Computed values

ZnTi6Se2 (space group P-62m) by r2SCAN meta-GGA => Drude plasma frequency 1.83 eV, √⟨v_F²⟩ 2.31 ×10⁵ m/s, ρ0λ product 36.5 ×10⁻¹⁶ Ω m², ωp,min 1.67 eV, max. plasma freq. 2.12 eV, resistivity × MFP along the best axis 30.8 ×10⁻¹⁶ Ω m²
HfLa3K3Se8 (space group R-3m) by r²SCAN+rVV10 shifted to the HSE06 gap => long-wavelength index of refraction 2.31, optical dielectric constant 5.32, refractive index at a wavelength of 589 nm 2.50, long-wavelength birefringence 0.193, Δn at 589 nm 0.277, direct absorption onset at α = 1 μm⁻¹ 2.91 eV
Cu2AgK2Cl6 (space group C2/m) by r²SCAN+U+rVV10 => potassium 3p occupation number per atom 6.0, barycentre of the filled part of the K 3p band referenced to the Fermi energy -12.74 eV, silver 4d occupation number per atom 9.7, barycentre of the filled part of the Ag 4d band referenced to the Fermi energy -3.09 eV, copper 3d occupation number per atom 9.7, barycentre of the filled part of the Cu 3d band referenced to the Fermi energy -2.06 eV
AlAu3La2 (space group Pmm2) by r2SCAN meta-GGA => Drude plasma frequency 3.53 eV, √⟨v_F²⟩ 4.25 ×10⁵ m/s, ρ0λ product 18.4 ×10⁻¹⁶ Ω m², ωp,min 2.95 eV, max. plasma freq. 3.90 eV, resistivity × MFP along the best axis 15.5 ×10⁻¹⁶ Ω m²
Nb3Sc11O24 (space group P1) by r2SCAN meta-GGA => energy separation ΔE to the next valence band 0.03 eV
CuSc2Sb4 (space group P-4m2) by r2SCAN meta-GGA => product of resistivity and electron mean free path along the least favourable axis 48.8 ×10⁻¹⁶ Ω m²
AgAsSe2 (space group R-3) by r²SCAN+rVV10 => energy separation ΔE to the next valence band 0.00 eV
Rb2CaSn2Se4 (space group C2/m) by r²SCAN+rVV10 => n-type DOS effective mass 0.70 m0, conduction band effective density of states Nc at 300 K 1.5e+19 per cm³, gap to the next-higher conduction band 0.63 eV, effective mass (holes) 0.62 m0, mdh* 2.3 m0, effective valence band density of states (300 K) 8.5e+19 per cm³
CuRb2Br2Cl2 (space group Cmce) by r²SCAN+rVV10 => bulk modulus divided by modulus of rigidity 2.51, longitudinal acoustic velocity 2.81 km/s, shear sound velocity 1.43 km/s, average acoustic velocity 1.61 km/s, ΘD 155 K, lower limit of lattice thermal conductivity 0.33 W m⁻¹ K⁻¹
Au3PdSr2Sb4 (space group P-4m2) by r²SCAN+rVV10 => average interband ε₂ between 800 and 2500 nm 28
NiAgSbS3 (space group P212121) by r2SCAN meta-GGA => bulk modulus divided by modulus of rigidity 3.13, longitudinal acoustic velocity 3.04 km/s, shear sound velocity 1.44 km/s, average acoustic velocity 1.62 km/s, ΘD 174 K, lower limit of lattice thermal conductivity 0.43 W m⁻¹ K⁻¹
Ti2HfTe (space group Pnma) by r2SCAN meta-GGA => magnetic moment 0.01 Bohr magnetons per atom